With vdW-DF3-opt1, we obtain for Pd$_2$CuSn (P4/mmm, tetragonal) (at 6 GPa) a density of states within about 0.2 eV of the Fermi level of 0.377 states/eV per atom and a mean Fermi velocity of 7.142 10⁵ m/s.

Calculations on CaCoNiSi$_2$ (P4$_2$/mmc, tetragonal) with PBEsol yield an elastic constant C33 of 198.4 GPa, an elastic constant C44 of 85.69 GPa, a Poisson's ratio (Hill average) of 0.268, a longitudinal speed of sound in a polycrystal of 6.531 km/s, a transverse speed of sound in a polycrystal of 3.679 km/s and an elastic Debye temperature of 497.9 K.

With PBEsol, we obtain for Tl2ZnSnSe4 (I-42m) an elastic constant C33 of 79.22 GPa, an elastic constant C44 of 13.93 GPa, a Poisson's ratio (Hill average) of 0.290, a longitudinal speed of sound in a polycrystal of 2.680 km/s, a transverse speed of sound in a polycrystal of 1.459 km/s and an elastic Debye temperature of 163.3 K.

Calculations on La$_2$Pd$_2$Tl (P4/mbm, tetragonal) (at 4.5 GPa) with r2SCAN yield a volume of 23.8 Å³/atom.

Calculations on Ge$_6$Si$_3$C (R3m, rhombohedral) with LAK yield a density of states within about 0.2 eV of the Fermi level of 0.048 states/eV per atom.

With MACE-MPA-0 (machine-learned potential), we obtain for RhCo3Ni (Imm2) a formation energy of 0.05 eV/atom.

With PBEsol, we obtain for Na$_2$ScInCl$_6$ (R3, rhombohedral) (+0.75% [1$\bar{1}$00] uniaxial strain) an energy relative to the unstrained cell of 0.049 meV/atom and a uniaxial stress, positive in tension of 0.118 GPa.

With SCAN, we obtain for PbCO$_3$ (Pmmn, orthorhombic) an electron effective mass of 1.57 m_e.

Calculations on Pb2ZrSnO6 (Pmm2) with r2SCAN+rVV10 yield an electron effective mass of 0.35 m_e.

Calculations on HfNi$_6$Ge$_6$ (P6/mmm, hexagonal) with MACE-MPA-0 (machine-learned potential) yield a volume of 13.7 Å³/atom.

Calculations on La4Al2O (I4/mmm) with HISS yield a density of states within about 0.2 eV of the Fermi level of 0.457 states/eV per atom.

With TM, we obtain for Pd2Zn3 (P-3m1) (+1% biaxial strain in the (0001) plane) a calculated band gap of 0.00 eV.

With PET-MAD-S 1.6 (machine-learned potential), we obtain for ZnCdAs$_8$ (P$\bar{1}$, triclinic) a formation energy of -0.05 eV/atom.

With LMBJ, we obtain for YScIn2N4 (I-4m2) a calculated band gap of 2.10 eV.

With r2SCAN+D3(BJ), we obtain for Kr (Fm$\bar{3}$m, cubic) (remark: doubtful) a hole mass (harmonic mean over directions) of 2.061 m_e.

With PBEsol, we obtain for RbTe (Pbam) (+2.4% uniaxial strain along [100], other dimensions held) (remark: doubtful) a mean electronic relative permittivity of 6.532 and a long-wavelength refractive index (mean over directions) of 2.556.